Relaxed structures from a DFT study of these cases:
- MoCl5 adsorbed on a full inhibitor layer of butyltrihydroxysilane (bound by Si(nBu)(OH)3 → SiC4H11O3* + ½ H2; 5.2 per nm²) on bare Mo(110)
- the reaction [C4H11O3Si]H* + MoCl5 → [C4H11O3Si]MoCl4* + HCl at a full inhibitor layer of butyltrihydroxysilane (bound by Si(nBu)(OH)3 → SiC4H11O3* + ½ H2; 5.2 per nm²) on bare Mo(110)
- the reaction MoCl5 → MoCl4* + Cl* at a full inhibitor layer of butyltrihydroxysilane (bound by Si(nBu)(OH)3 → SiC4H11O3* + ½ H2; 5.2 per nm²) on bare Mo(110)
- MoCl5 adsorbed on a full inhibitor layer of butyltrihydroxysilane (bound by Si(nBu)(OH)3 → SiC4H11O3* + ½ H2; 5.2 per nm²), less one molecule per cell, on bare Mo(110)
- the reaction MoCl5 → MoCl4* + Cl* at a full inhibitor layer of butyltrihydroxysilane (bound by Si(nBu)(OH)3 → SiC4H11O3* + ½ H2; 5.2 per nm²), less one molecule per cell, on bare Mo(110)

They can include metastable forms and reference structures, such as a clean host or a free molecule. Learned potentials proposed many of the starting structures, and made any amorphous part.

A slab (C28H77Mo88O21Si7), relaxed in r2SCAN+rVV10 with the first 44 atoms held:
221
Lattice="12.9631 0 0 -6.1003 11.8623 0 0 0 30" pbc="T T F"
Mo 6.482 0 6
Mo 9.15 0.539 6
Mo 11.819 1.078 6
Mo 1.525 1.618 6
Mo 4.194 2.157 6
Mo 6.863 2.696 6
Mo 9.532 3.235 6
Mo -0.762 3.774 6
Mo 1.906 4.314 6
Mo 4.575 4.853 6
Mo 7.244 5.392 6
Mo -3.05 5.931 6
Mo -0.381 6.47 6
Mo 2.288 7.01 6
Mo 4.957 7.549 6
Mo 7.625 8.088 6
Mo -2.669 8.627 6
Mo 0 9.166 6
Mo 2.669 9.706 6
Mo 5.338 10.245 6
Mo -4.957 10.784 6
Mo -2.288 11.323 6
Mo 0 0 8.223
Mo 2.669 0.539 8.223
Mo 5.338 1.078 8.223
Mo 8.007 1.618 8.223
Mo 10.676 2.157 8.223
Mo 0.381 2.696 8.223
Mo 3.05 3.235 8.223
Mo 5.719 3.774 8.223
Mo 8.388 4.314 8.223
Mo -1.906 4.853 8.223
Mo 0.763 5.392 8.223
Mo 3.431 5.931 8.223
Mo 6.1 6.47 8.223
Mo 8.769 7.01 8.223
Mo -1.525 7.549 8.223
Mo 1.144 8.088 8.223
Mo 3.813 8.627 8.223
Mo 6.482 9.166 8.223
Mo -3.813 9.706 8.223
Mo -1.144 10.245 8.223
Mo 1.525 10.784 8.223
Mo 4.194 11.323 8.223
Mo 9.153 0.544 10.443
Mo 4.199 2.159 10.443
Mo 6.865 2.697 10.444
Mo 7.247 5.393 10.443
Mo 4.956 7.542 10.432
Mo 7.625 8.086 10.442
Mo 2.687 9.711 10.445
Mo 5.342 10.251 10.437
Mo -4.962 10.787 10.447
Mo -2.286 11.316 10.449
Mo 11.809 1.078 10.455
Mo 1.527 1.619 10.453
Mo 9.535 3.235 10.462
Mo -0.762 3.774 10.463
Mo 1.909 4.305 10.451
Mo 4.569 4.85 10.461
Mo -3.044 5.939 10.465
Mo -0.396 6.464 10.488
Mo 2.26 7 10.484
Mo -2.674 8.638 10.45
Mo -0.012 9.149 10.472
Mo 0.383 11.859 10.458
Mo 2.693 0.52 12.572
Mo 5.378 1.079 12.601
Mo 8.028 1.641 12.65
Mo 10.67 2.168 12.638
Mo 0.416 2.644 12.589
Mo 3.069 3.205 12.645
Mo 5.717 3.784 12.609
Mo 8.384 4.322 12.603
Mo -1.932 4.832 12.634
Mo 3.464 5.899 12.624
Mo 6.089 6.48 12.619
Mo 8.761 7.035 12.594
Mo 1.22 8.078 12.64
Mo 3.752 8.647 12.558
Mo 6.427 9.156 12.573
Mo -3.852 9.729 12.623
Mo 1.517 10.788 12.583
Mo 6.827 11.829 12.6
Mo 0.832 5.301 12.665
Mo -1.588 7.635 12.711
Mo -1.155 10.241 12.677
Mo 4.194 11.331 12.668
O 0.017 6.974 14.045
H 2.549 8.322 13.966
O 2.695 0.456 14.798
O 5.661 1.017 14.834
O 8.06 1.753 14.764
O 3.085 3.044 14.85
O -1.749 5.078 14.791
O 6.104 6.52 14.816
O 5.993 9.072 14.802
O -4.054 9.829 14.796
O -1.035 10.344 14.848
O 1.499 10.884 14.781
O 4.141 11.132 14.79
H 6.46 1.613 14.937
O 0.621 2.287 14.918
O 5.507 3.853 14.884
O 8.564 4.33 14.876
O 8.594 7.088 14.881
O 6.795 11.467 14.92
O 10.598 2.554 15.01
H 4.657 3.31 14.971
H 11.05 3.449 15.017
O 0.903 4.917 14.972
H 9.204 5.049 15.046
O 3.616 5.787 14.986
H 7.62 6.869 15.025
H 5.824 8.118 15.036
H -5.36 10.876 14.966
H -3.52 11.358 15.049
H -0.087 1.656 15.135
H 0.734 3.965 15.119
O -2.046 8.077 15.131
H -1.503 8.945 15.134
H 2.412 11.146 15.055
H 2.893 5.161 15.185
Si -0.443 5.911 15.233
Si 5.481 10.533 15.416
Si 0.041 11.382 15.414
Si 2.185 1.874 15.451
Si 9.005 2.82 15.463
Si 5.166 5.381 15.46
Si -3.619 8.434 15.494
H 1.001 8.317 15.879
H 3.285 8.334 16.692
C -0.361 6.295 17.046
C 1.161 8.289 16.962
H 2.589 9.924 16.968
H 1.806 6.241 17.099
H -3.152 10.606 17.213
C 0.349 11.674 17.232
H 7.45 0.27 17.253
C 2.011 1.736 17.293
C 8.805 2.897 17.306
C 5.409 5.32 17.301
H 5.787 7.443 17.317
C -3.885 8.569 17.328
C 2.525 8.876 17.26
C 5.536 10.439 17.269
H 5.362 1.673 17.418
H 6.412 4.884 17.424
H -1.178 6.95 17.359
H 0.362 8.894 17.4
H 1.577 0.75 17.514
H 0.146 2.829 17.48
H 7.721 2.884 17.489
H 9.079 5.043 17.471
H -0.536 5.326 17.532
C 0.99 6.87 17.476
H 8.001 8.687 17.509
H 6.594 10.336 17.545
H 5.057 9.511 17.597
H 1.572 3.814 17.734
H 3.877 11.734 17.737
H 11.526 0.689 17.761
H 3.001 1.734 17.757
H 9.199 1.987 17.769
H 4.717 4.607 17.765
H -3.598 7.637 17.826
H 0.452 10.738 17.783
C 1.145 2.823 17.938
H 10.509 4.112 17.856
C -3.118 9.766 17.917
H 4.484 0.266 17.982
C 5.476 0.728 17.966
C 9.418 4.129 17.978
C 5.355 6.69 17.986
H -2.055 9.502 18.001
C 4.925 11.611 18.034
H 4.31 6.979 18.134
H 2.774 8.806 18.325
H 1.077 6.867 18.57
H 7.151 6.533 19.148
H -4.653 10.628 19.148
C 6.094 6.77 19.319
C -3.629 10.255 19.27
C 5.909 1.026 19.398
H 6.883 1.53 19.377
C 0.992 2.641 19.444
C 9.072 4.232 19.46
C 5.001 11.41 19.544
H 0.589 1.639 19.639
H 4.681 2.8 19.603
H -0.906 3.662 19.615
H 7.98 4.255 19.563
H 9.36 6.37 19.618
H -3.028 11.118 19.58
H 6.066 7.806 19.675
H 4.506 10.465 19.795
H 6.051 11.289 19.837
H 6.068 0.08 19.929
H 1.981 2.669 19.912
H 0.488 4.699 19.905
H 9.403 3.323 19.973
H 9.412 0.794 20.08
H 10.962 1.635 20.097
C 0.089 3.694 20.066
H 5.614 4.799 20.092
H -2.193 5.434 20.087
C 9.678 5.458 20.125
H -4.308 8.391 20.146
C 4.898 1.878 20.15
C 10.471 0.687 20.329
H 3.952 1.345 20.274
C 5.529 5.846 20.388
C -3.606 9.197 20.363
H -2.611 8.754 20.462
H 4.47 6.055 20.565
H 5.255 2.158 21.143
H -0.031 3.548 21.142
H 9.381 5.542 21.172
H 6.057 5.963 21.336
H -3.883 9.621 21.33
H 10.547 0.53 21.407

A slab (C28H77Mo88O21Si7), relaxed in r2SCAN+rVV10 with the first 44 atoms held:
221
Lattice="12.9631 0 0 -6.1003 11.8623 0 0 0 30" pbc="T T F"
Mo 6.482 0 6
Mo 9.15 0.539 6
Mo 11.819 1.078 6
Mo 1.525 1.618 6
Mo 4.194 2.157 6
Mo 6.863 2.696 6
Mo 9.532 3.235 6
Mo -0.762 3.774 6
Mo 1.906 4.314 6
Mo 4.575 4.853 6
Mo 7.244 5.392 6
Mo -3.05 5.931 6
Mo -0.381 6.47 6
Mo 2.288 7.01 6
Mo 4.957 7.549 6
Mo 7.625 8.088 6
Mo -2.669 8.627 6
Mo 0 9.166 6
Mo 2.669 9.706 6
Mo 5.338 10.245 6
Mo -4.957 10.784 6
Mo -2.288 11.323 6
Mo 0 0 8.223
Mo 2.669 0.539 8.223
Mo 5.338 1.078 8.223
Mo 8.007 1.618 8.223
Mo 10.676 2.157 8.223
Mo 0.381 2.696 8.223
Mo 3.05 3.235 8.223
Mo 5.719 3.774 8.223
Mo 8.388 4.314 8.223
Mo -1.906 4.853 8.223
Mo 0.763 5.392 8.223
Mo 3.431 5.931 8.223
Mo 6.1 6.47 8.223
Mo 8.769 7.01 8.223
Mo -1.525 7.549 8.223
Mo 1.144 8.088 8.223
Mo 3.813 8.627 8.223
Mo 6.482 9.166 8.223
Mo -3.813 9.706 8.223
Mo -1.144 10.245 8.223
Mo 1.525 10.784 8.223
Mo 4.194 11.323 8.223
Mo 9.137 0.548 10.444
Mo 6.855 2.702 10.446
Mo 1.903 4.301 10.439
Mo 2.286 7.006 10.442
Mo 4.962 7.564 10.446
Mo 0.003 9.156 10.44
Mo 2.699 9.739 10.42
Mo 5.357 10.267 10.431
Mo -2.292 11.307 10.447
Mo 11.805 1.074 10.454
Mo 1.518 1.606 10.457
Mo 4.194 2.152 10.454
Mo 9.525 3.233 10.47
Mo -0.774 3.757 10.462
Mo 4.58 4.864 10.467
Mo 7.242 5.397 10.459
Mo -3.045 5.934 10.479
Mo -0.402 6.45 10.461
Mo 7.636 8.081 10.452
Mo -2.667 8.621 10.453
Mo -4.953 10.784 10.456
Mo 0.373 11.858 10.471
Mo 1.253 8.169 12.505
Mo 3.798 8.647 12.518
Mo 5.327 1.087 12.602
Mo 10.645 2.15 12.647
Mo 0.376 2.64 12.627
Mo 3.054 3.229 12.568
Mo 8.376 4.311 12.613
Mo 0.812 5.309 12.582
Mo 3.453 5.961 12.615
Mo 6.115 6.515 12.644
Mo 8.788 7.027 12.645
Mo 6.452 9.182 12.597
Mo -3.837 9.681 12.62
Mo 1.491 10.781 12.633
Mo 6.836 11.857 12.618
Mo 2.635 0.522 12.666
Mo 7.975 1.629 12.656
Mo 5.694 3.822 12.683
Mo -1.911 4.807 12.671
Mo -1.47 7.531 12.709
Mo -1.186 10.197 12.655
Mo 4.166 11.322 12.659
H 0.252 6.891 13.297
O 2.45 0.553 14.722
O -1.311 10.311 14.694
O 4.136 11.107 14.685
O 7.944 1.694 14.778
O 3.122 3.174 14.786
O 5.489 3.959 14.778
O -1.764 4.793 14.85
O 6.141 6.609 14.843
O -1.154 7.343 14.784
O 5.504 1.01 14.867
O 10.491 2.368 14.932
O 0.657 2.584 14.934
O 8.561 4.275 14.857
O 0.747 5.268 14.886
O 6.092 9.183 14.853
O -3.868 9.709 14.926
O 1.237 10.857 14.932
O 6.724 11.652 14.892
H 6.343 1.548 14.977
H 11.046 3.198 15.042
H 4.119 3.276 14.953
H 9.301 4.901 15.015
O 3.614 5.903 15.042
H 3.526 6.874 15.001
O 8.645 7.105 14.981
H -2.984 10.165 15.024
H 0.618 3.557 15.093
H 7.678 6.809 15.059
H 5.927 8.225 15.081
H -5.302 11.443 15.095
H 1.611 5.582 15.209
H 2.023 11.366 15.203
Si 2.161 1.973 15.39
Si 8.942 2.743 15.442
Si 5.218 5.411 15.436
Si -0.756 5.917 15.425
Si 5.488 10.645 15.403
Si -0.31 11.314 15.419
H -1.774 8.143 15.967
Si -3.917 8.392 15.958
H 0.536 8.008 16.658
O -2.468 8.329 16.663
H 11.258 1.056 17.188
C 2.403 1.922 17.227
C -0.448 6.15 17.244
H 1.637 6.768 17.222
H 6.872 8.453 17.226
C 5.182 10.743 17.235
C -0.581 11.308 17.247
C 8.824 2.9 17.284
H 9.363 5.007 17.333
C 5.399 5.254 17.281
H 4.102 10.57 17.344
H -1.672 11.41 17.343
H 3.489 1.807 17.358
C 0.652 7.219 17.415
C 7.939 8.494 17.439
H 7.755 3.018 17.505
H 2.242 4.07 17.488
H 6.487 5.226 17.453
H 1.963 1.01 17.647
H 6.011 1.522 17.57
H 5.036 4.261 17.58
H -0.154 5.22 17.74
H -1.365 6.499 17.721
H -0.354 10.319 17.658
H -4.986 10.624 17.736
C 11.638 0.251 17.83
H 12.727 0.375 17.83
H 9.129 1.971 17.776
H 10.671 3.93 17.756
H 4.98 7.33 17.788
H 5.671 9.957 17.811
C 9.592 4.084 17.883
H 7.295 0.418 18.015
C 6.206 0.551 18.045
C 1.921 3.15 17.999
H 0.824 3.169 17.999
H 8.177 7.579 18
H 1.673 9.695 18.129
H 3.678 6.221 18.155
C 4.77 6.323 18.176
C -4.66 9.73 18.277
H -3.57 9.803 18.352
H 2.771 8.459 18.73
C 0.677 7.886 18.786
C 1.793 8.919 18.89
H -0.297 8.358 18.958
H 10.028 0.515 19.236
C 11.122 0.44 19.253
H 11.561 2.565 19.33
C 2.428 3.187 19.436
H 3.525 3.213 19.424
C 9.274 4.305 19.358
C 5.749 0.615 19.497
H 4.659 0.726 19.518
H 8.21 4.555 19.453
H -2.936 6.34 19.454
C 5.269 6.236 19.614
H 6.36 6.348 19.607
H 0.789 7.126 19.567
H 6.638 9.601 19.647
H 2.157 5.313 19.723
C 7.721 9.75 19.69
H 6.176 2.72 19.793
H 5.25 11.409 19.844
C 11.73 1.664 19.925
H 2.155 2.251 19.937
H 9.408 3.363 19.9
H 1.813 9.408 19.867
H -0.152 1.543 20.033
H -1.775 5.122 19.968
H 5.072 5.226 19.995
C 10.129 5.393 19.992
H -0.132 11.521 19.985
H -5.087 10.747 20.118
C 1.887 4.376 20.216
H 4.818 8.283 20.175
H 7.489 1.652 20.277
C 6.401 1.758 20.263
H 0.796 4.34 20.277
H 8.131 7.691 20.263
C 4.654 7.268 20.547
H 3.574 7.126 20.639
C 8.334 8.705 20.613
H -3.543 8.821 20.67
H 11.313 1.838 20.919
H 9.851 5.57 21.033
H 2.28 4.41 21.234
H 6.054 1.804 21.297
H 5.084 7.207 21.549
H 7.932 8.787 21.624

A slab (C28H77Mo88O21Si7), relaxed in r2SCAN+rVV10 with the first 44 atoms held:
221
Lattice="12.9631 0 0 -6.1003 11.8623 0 0 0 30" pbc="T T F"
Mo 6.482 0 6
Mo 9.15 0.539 6
Mo 11.819 1.078 6
Mo 1.525 1.618 6
Mo 4.194 2.157 6
Mo 6.863 2.696 6
Mo 9.532 3.235 6
Mo -0.762 3.774 6
Mo 1.906 4.314 6
Mo 4.575 4.853 6
Mo 7.244 5.392 6
Mo -3.05 5.931 6
Mo -0.381 6.47 6
Mo 2.288 7.01 6
Mo 4.957 7.549 6
Mo 7.625 8.088 6
Mo -2.669 8.627 6
Mo 0 9.166 6
Mo 2.669 9.706 6
Mo 5.338 10.245 6
Mo -4.957 10.784 6
Mo -2.288 11.323 6
Mo 0 0 8.223
Mo 2.669 0.539 8.223
Mo 5.338 1.078 8.223
Mo 8.007 1.618 8.223
Mo 10.676 2.157 8.223
Mo 0.381 2.696 8.223
Mo 3.05 3.235 8.223
Mo 5.719 3.774 8.223
Mo 8.388 4.314 8.223
Mo -1.906 4.853 8.223
Mo 0.763 5.392 8.223
Mo 3.431 5.931 8.223
Mo 6.1 6.47 8.223
Mo 8.769 7.01 8.223
Mo -1.525 7.549 8.223
Mo 1.144 8.088 8.223
Mo 3.813 8.627 8.223
Mo 6.482 9.166 8.223
Mo -3.813 9.706 8.223
Mo -1.144 10.245 8.223
Mo 1.525 10.784 8.223
Mo 4.194 11.323 8.223
Mo 6.867 2.699 10.446
Mo 9.912 5.924 10.447
Mo 4.953 7.559 10.449
Mo 7.625 8.083 10.444
Mo -2.681 8.631 10.432
Mo -0.005 9.156 10.45
Mo 5.347 10.26 10.433
Mo -2.293 11.321 10.447
Mo 9.146 0.547 10.451
Mo 11.806 1.072 10.456
Mo 1.521 1.611 10.456
Mo 4.202 2.157 10.457
Mo 9.533 3.233 10.475
Mo -0.767 3.761 10.452
Mo 1.916 4.312 10.451
Mo 4.582 4.862 10.467
Mo 7.242 5.396 10.457
Mo -0.393 6.461 10.471
Mo 2.277 7.01 10.457
Mo 2.678 9.71 10.456
Mo -4.959 10.787 10.456
Mo 0.382 11.858 10.468
Mo 3.768 8.649 12.535
Mo 5.375 1.072 12.599
Mo 10.683 2.181 12.638
Mo 0.4 2.642 12.6
Mo 3.075 3.199 12.576
Mo 8.4 4.329 12.602
Mo 0.838 5.284 12.555
Mo 6.112 6.5 12.628
Mo 8.798 7.047 12.622
Mo -1.513 7.515 12.581
Mo 6.428 9.177 12.591
Mo -3.839 9.707 12.601
Mo -1.177 10.214 12.638
Mo 1.503 10.774 12.606
Mo 6.828 11.853 12.602
Mo 2.654 0.513 12.659
Mo 8.009 1.638 12.676
Mo 5.718 3.802 12.677
Mo -1.892 4.856 12.677
Mo 3.469 5.941 12.652
Mo 1.122 8.075 12.66
Mo 4.163 11.323 12.668
H 2.673 7.73 13.753
O -0.191 7.376 14.289
O -1.143 10.244 14.713
O 4.097 11.131 14.735
O 2.573 0.43 14.786
O 8.062 1.753 14.799
O 3.157 3.093 14.827
O 5.549 3.875 14.775
O -1.672 5.137 14.821
O 0.96 5.15 14.844
O 6.147 6.564 14.822
O 5.598 0.969 14.87
H 4.169 3.213 14.945
O 8.605 4.344 14.867
O 8.598 7.126 14.9
O 6.039 9.155 14.861
O -4.022 9.773 14.896
O 1.379 10.839 14.886
H 6.396 1.554 14.992
O 10.616 2.557 14.973
H 11.099 3.428 15.032
H 0.837 4.199 15.047
H 9.264 5.045 15.04
O 3.693 5.828 14.966
H 7.61 6.856 15.009
O 6.685 11.637 14.957
O 0.743 2.435 15.117
H 5.848 8.2 15.078
H -3.501 10.602 15.071
H -5.381 11.279 15.098
H 0.027 1.787 15.246
H 2.89 5.356 15.243
H 2.242 11.215 15.159
Si -0.417 6.072 15.257
Si 5.246 5.34 15.407
Si 5.434 10.601 15.426
Si -0.147 11.281 15.403
Si 2.295 1.844 15.471
Si 9.028 2.83 15.46
H -1.632 8.896 15.49
Si -3.76 8.382 15.779
O -2.173 8.23 15.999
H 0.642 8.382 16.605
H 1.866 7.174 16.868
C -0.163 6.427 17.063
C 0.894 7.525 17.24
C -0.376 11.297 17.242
H 11.455 0.971 17.251
C 2.603 1.836 17.301
C 8.974 2.976 17.308
H 9.583 5.066 17.324
C 5.442 5.2 17.252
H 7.292 8.447 17.334
C 5.229 10.662 17.273
H 3.691 1.72 17.406
H 6.526 5.069 17.4
C 8.382 8.455 17.436
H -1.464 11.398 17.367
H 6.182 1.524 17.529
H 2.489 3.994 17.518
H -1.099 6.73 17.532
H 4.156 10.536 17.456
H 7.924 3.111 17.593
H 4.992 4.258 17.592
H 0.169 5.506 17.561
H -4.33 10.589 17.619
H 10.875 3.951 17.687
H 5.28 7.317 17.696
H -0.125 10.322 17.669
H 2.17 0.945 17.77
H 9.293 2.037 17.774
H 5.721 9.831 17.789
C 11.794 0.134 17.875
H -0.073 0.178 17.859
H 7.511 0.456 17.916
C 9.807 4.137 17.866
C 6.422 0.562 18
C 2.149 3.092 18.048
H 8.648 7.537 17.974
H 1.053 3.144 18.05
H 3.856 6.392 18.11
C 4.953 6.358 18.121
C -4.114 9.692 18.215
H 1.93 9.92 18.18
H -3.023 9.657 18.32
H 3.105 8.656 18.516
C 1.047 8.003 18.68
C 2.136 9.059 18.82
H 0.085 8.402 19.026
C 11.311 0.36 19.304
H 10.219 0.47 19.299
H -1.161 2.473 19.335
H 1.267 7.149 19.331
C 9.57 4.373 19.354
H -2.62 6.401 19.413
C 6.035 0.623 19.473
H 4.942 0.692 19.546
C 2.662 3.142 19.482
H 3.759 3.119 19.467
H 8.518 4.643 19.504
H 6.549 6.231 19.539
H 7.131 9.917 19.491
C 5.452 6.256 19.558
C -4.743 9.859 19.597
H 6.397 2.745 19.739
H 2.507 5.283 19.741
H -1.435 5.171 19.834
H 2.235 9.42 19.847
C 11.965 1.578 19.942
H 9.717 3.432 19.895
C -2.487 5.449 19.935
H 5.419 11.331 19.906
H 0.083 1.431 20.026
H 2.351 2.229 20.004
H 5.138 5.292 19.976
H 5.268 8.36 20.047
H -4.426 10.823 20.013
H 0.213 11.541 19.955
H 7.768 1.727 20.169
C 6.677 1.794 20.203
C 2.178 4.368 20.239
H 8.209 7.778 20.228
H 1.085 4.394 20.286
H 3.888 7.386 20.549
C 4.977 7.388 20.456
C -4.385 8.746 20.571
H -3.301 8.663 20.689
H 11.576 1.777 20.942
H -2.691 5.621 20.994
H 6.376 1.833 21.252
H 2.557 4.393 21.263
H 5.4 7.308 21.459
H 8.146 8.929 21.556

A slab (C28Cl5H77Mo89O21Si7, net moment 3 μB), relaxed in r2SCAN+rVV10 with the first 44 atoms held:
227
Lattice="12.9631 0 0 -6.1003 11.8623 0 0 0 32.5" pbc="T T F"
Mo 6.482 0 6
Mo 9.15 0.539 6
Mo 11.819 1.078 6
Mo 1.525 1.618 6
Mo 4.194 2.157 6
Mo 6.863 2.696 6
Mo 9.532 3.235 6
Mo -0.762 3.774 6
Mo 1.906 4.314 6
Mo 4.575 4.853 6
Mo 7.244 5.392 6
Mo -3.05 5.931 6
Mo -0.381 6.47 6
Mo 2.288 7.01 6
Mo 4.957 7.549 6
Mo 7.625 8.088 6
Mo -2.669 8.627 6
Mo 0 9.166 6
Mo 2.669 9.706 6
Mo 5.338 10.245 6
Mo -4.957 10.784 6
Mo -2.288 11.323 6
Mo 0 0 8.223
Mo 2.669 0.539 8.223
Mo 5.338 1.078 8.223
Mo 8.007 1.618 8.223
Mo 10.676 2.157 8.223
Mo 0.381 2.696 8.223
Mo 3.05 3.235 8.223
Mo 5.719 3.774 8.223
Mo 8.388 4.314 8.223
Mo -1.906 4.853 8.223
Mo 0.763 5.392 8.223
Mo 3.431 5.931 8.223
Mo 6.1 6.47 8.223
Mo 8.769 7.01 8.223
Mo -1.525 7.549 8.223
Mo 1.144 8.088 8.223
Mo 3.813 8.627 8.223
Mo 6.482 9.166 8.223
Mo -3.813 9.706 8.223
Mo -1.144 10.245 8.223
Mo 1.525 10.784 8.223
Mo 4.194 11.323 8.223
Mo -0.786 3.751 10.433
Mo 1.903 4.282 10.412
Mo 4.583 4.844 10.43
Mo 2.284 7.007 10.438
Mo 4.964 7.566 10.428
Mo 7.63 8.093 10.431
Mo 5.34 10.261 10.443
Mo -4.953 10.788 10.447
Mo 6.485 0.004 10.468
Mo 9.149 0.54 10.456
Mo 11.805 1.066 10.453
Mo 1.521 1.604 10.464
Mo 4.196 2.156 10.473
Mo 6.865 2.688 10.458
Mo 9.522 3.232 10.468
Mo 7.239 5.393 10.457
Mo -3.044 5.93 10.469
Mo -0.4 6.451 10.46
Mo -2.668 8.632 10.469
Mo -0.012 9.153 10.495
Mo 2.676 9.734 10.452
Mo -2.281 11.331 10.467
Mo 0.692 5.317 12.519
Mo 3.419 5.916 12.517
Mo 3.866 8.628 12.515
Mo 5.343 1.129 12.633
Mo 10.685 2.121 12.588
Mo 0.377 2.687 12.607
Mo 3.084 3.242 12.636
Mo 8.423 4.29 12.588
Mo 6.127 6.441 12.588
Mo 8.766 7.024 12.635
Mo 1.129 8.102 12.574
Mo 6.466 9.156 12.61
Mo -3.843 9.729 12.589
Mo 1.579 10.802 12.598
Mo 6.797 11.823 12.596
Mo 2.598 0.56 12.678
Mo 8.007 1.589 12.732
Mo 5.74 3.79 12.704
Mo -1.905 4.843 12.712
Mo -1.601 7.631 12.702
Mo -1.193 10.351 12.703
Mo 4.158 11.246 12.779
H 2.31 4.839 13.52
O 0.12 6.832 13.953
Cl 3.502 7.268 14.535
O 8.693 7.064 14.742
Cl 1.358 9.365 14.682
O 2.295 0.549 14.813
O 5.294 1.281 14.801
O 8.205 1.874 14.807
O 10.72 2.279 14.792
O 0.494 2.563 14.846
O 5.85 3.768 14.771
O 8.814 4.321 14.788
O -1.681 5.213 14.824
O 6.24 9.129 14.822
O 6.698 11.684 14.778
O 3.064 3.051 14.926
O 6.275 6.391 14.876
O -1.878 8.147 14.942
O -3.935 9.717 14.88
O -1.206 10.609 14.875
H 5.544 2.225 15.036
H 9.421 5.064 14.998
H 7.263 6.632 14.978
H -5.289 11.749 14.984
H 0.524 3.549 15.108
H 5.862 8.291 15.15
H -1.435 9.06 15.062
H -3.404 10.509 15.113
O 4.247 10.918 15.087
H 11.613 2.404 15.16
Si -0.41 6.06 15.344
H 1.73 5.261 15.442
H 7.662 0.766 15.459
Si 1.951 1.968 15.489
Si 9.3 2.855 15.455
H 3.424 3.802 15.452
Si -3.455 8.227 15.48
O 0.831 4.927 15.566
Si 5.755 10.56 15.588
Si 5.8 5.041 15.753
Si -0.546 11.801 15.758
O 1.118 11.798 15.894
O 4.207 5.113 16.211
Mo 2.611 10.369 16.541
H 3.926 5.897 16.706
H -5.33 10.451 16.873
C -0.276 6.91 16.975
H 0.764 7.268 16.976
H 7.799 5.403 17.071
H -0.87 7.812 17.075
C 6.602 10.369 17.247
C 1.78 1.99 17.336
C 9.52 3.161 17.261
C 6.801 5.021 17.304
C -3.638 8.081 17.312
Cl 3.977 8.5 17.298
H -1.339 3.606 17.429
H 9.274 4.213 17.428
C 4.918 0.195 17.48
H 3.921 0.638 17.462
H 8.248 7.958 17.488
H 6.48 9.308 17.481
H 11.242 1.901 17.638
H 0.744 2.248 17.582
H 6.94 3.979 17.612
H -3.184 7.126 17.608
H 1.908 0.962 17.697
H 3.755 2.834 17.689
H -3.388 10.187 17.718
H 8.773 2.585 17.816
C 10.899 2.912 17.868
H 2.448 3.965 17.915
H -1.298 11.064 17.912
H 0.011 5.042 18.028
Cl 9.498 0.07 18.094
H 6.911 0.807 18.081
C 2.74 2.924 18.091
Cl 0.959 9.686 18.1
C -0.489 6.003 18.19
H 6.134 6.879 18.224
C -3.106 9.231 18.174
H -2.011 9.211 18.179
H 5.71 2.07 18.256
H -1.557 5.776 18.291
H 12.082 0.261 18.398
C 5.879 0.992 18.384
C 6.225 5.816 18.481
C 6.485 11.171 18.555
H 5.207 5.478 18.704
H 2.062 6.987 18.79
H -5.466 11.414 18.903
H 4.787 10.107 19.345
C 10.833 3.098 19.381
H 8.097 6.023 19.51
C 0.041 6.601 19.494
C 2.784 2.642 19.589
H 10.403 4.084 19.599
H 1.844 5.429 19.612
C 1.552 6.482 19.613
H -0.247 7.653 19.553
H 8.255 9.07 19.583
C -3.623 9.209 19.612
H 2.972 1.572 19.73
C 7.084 5.665 19.731
C 5.779 10.411 19.673
H 10.122 2.365 19.777
H -0.096 3.731 19.758
C 5.782 0.624 19.863
H -0.338 1.986 19.872
H 4.831 3.295 19.892
H 6.33 9.483 19.867
H -0.214 11.4 19.943
H 1.802 2.832 20.026
H 7.187 4.597 19.96
H -3.004 7.158 20.012
C -0.792 2.956 20.083
H -3.453 10.192 20.067
H 4.796 0.876 20.262
H 7.857 0.967 20.345
C 3.841 3.456 20.321
H 3.627 4.525 20.264
H -0.434 6.094 20.341
H 1.92 6.932 20.536
C -2.987 8.141 20.489
H 6.83 2.381 20.603
C 6.873 1.292 20.69
H 6.438 7.473 20.739
H -1.945 8.383 20.701
H 11.141 0.24 20.795
C 6.523 6.402 20.937
C 5.674 11.225 20.952
H -0.896 3.039 21.167
H 5.524 6.037 21.186
H 6.655 11.576 21.288
H 3.892 3.185 21.378
H -3.511 8.052 21.442
H 6.785 1.042 21.749
H 7.156 6.272 21.816
H 5.232 10.639 21.759
